formula	symmetry	case	method	remark	result
GeAs2S2Te2	Imm2, No. 44	-	PET-OMat-S (machine-learned potential)	-	lowest optical phonon frequency at Γ (imaginary shown as negative) -163.3 cm-1
CoN	F-43m	-2.4% uniaxial strain along [111]	DFT-PBE	-	lowest optical phonon frequency at Γ (imaginary shown as negative) 606.9 cm-1
anatase titanium dioxide	I41/amd, No. 141	-3% biaxial strain in the (100) plane	Buckingham (force field)	-	lowest optical phonon frequency at Γ (imaginary shown as negative) 218.3 cm-1
In2ClI	Amm2, No. 38	-	rVV10	-	lowest optical phonon frequency at Γ (imaginary shown as negative) -25.47 cm-1
WNi2Al	Fm-3m, No. 225	at 4 GPa	DFT-PBEsol	-	lowest optical phonon frequency at Γ (imaginary shown as negative) 161.8 cm-1
SnSi2Ge3	C222, No. 21	-	PET-OMat-S (machine-learned potential)	-	lowest optical phonon frequency at Γ (imaginary shown as negative) 60.65 cm-1
TiHfCN	P4/mmm, No. 123	-1.6% uniaxial strain along [001]	DFT-PBEsol	-	lowest optical phonon frequency at Γ (imaginary shown as negative) 227.3 cm-1
KFeTe2	C2/c, No. 15	-	PET-OMat-S (machine-learned potential)	-	lowest optical phonon frequency at Γ (imaginary shown as negative) 34.00 cm-1
RhCuAl2	P4/mmm, No. 123	on the lattice of NiCuAl2	DFT-PBEsol	-	lowest optical phonon frequency at Γ (imaginary shown as negative) 154.5 cm-1
LuNbO2	R-3m, No. 166	-	MACE-MPA-0 (machine-learned potential)	-	lowest optical phonon frequency at Γ (imaginary shown as negative) 122.3 cm-1
Mg4CaO5	Immm, No. 71	-	DFT (LDA)	-	lowest optical phonon frequency at Γ (imaginary shown as negative) 154.0 cm-1
Ga3As2Bi	I-4m2	-	DFT (LDA)	-	lowest optical phonon frequency at Γ (imaginary shown as negative) 38.99 cm-1
Cd4Zn2S5Te	P3m1, No. 156	at 0.5 GPa	PET-OMAD-S (machine-learned potential)	-	lowest optical phonon frequency at Γ (imaginary shown as negative) 22.59 cm-1
ScCdInC2	P-4m2, No. 115	-	DFT-PBE	-	lowest optical phonon frequency at Γ (imaginary shown as negative) -48.64 cm-1
Ta3Si5C8	P-4, No. 81	-	PET-OMAD-S (machine-learned potential)	-	lowest optical phonon frequency at Γ (imaginary shown as negative) 119.3 cm-1
Al4PNS3	P-6m2, No. 187	-	PET-OMAD-S (machine-learned potential)	-	lowest optical phonon frequency at Γ (imaginary shown as negative) -234.4 cm-1
AlB2-type yttrium diboride	-	-	DFT-PBEsol	-	lowest optical phonon frequency at Γ (imaginary shown as negative) 356.1 cm-1
BiSbTe2	P3m1, No. 156	-3.6% biaxial strain in the (0001) plane	MACE-MPA-0+D3(BJ) (machine-learned potential)	-	lowest optical phonon frequency at Γ (imaginary shown as negative) 19.93 cm-1
VSnS4	-	2D slab	CHGNet 0.3.0 (machine-learned potential)	-	lowest optical phonon frequency at Γ (imaginary shown as negative) -114.1 cm-1
MgZnSeTe	R3m	-	vdW-DF-cx	-	lowest optical phonon frequency at Γ (imaginary shown as negative) 29.61 cm-1
L10 TiGa	-	-	DFT-r2SCAN	-	lowest optical phonon frequency at Γ (imaginary shown as negative) 202.1 cm-1
WMoO6	P4mm, No. 99	+0.75% biaxial strain in the (001) plane	DFT-PBE	doubtful	lowest optical phonon frequency at Γ (imaginary shown as negative) -391.5 cm-1
Li2YInO4	I-4m2, No. 119	-	SevenNet-l3i5 (machine-learned potential)	-	lowest optical phonon frequency at Γ (imaginary shown as negative) -57.90 cm-1
scandium oxysulfide	P63/mmc, No. 194	+1.5% uniaxial strain along [1-100], other dimensions held	DFT-PBEsol	-	lowest optical phonon frequency at Γ (imaginary shown as negative) 95.37 cm-1; mean clamped-ion dielectric constant 6.449; static refractive index n(0) averaged over directions 2.539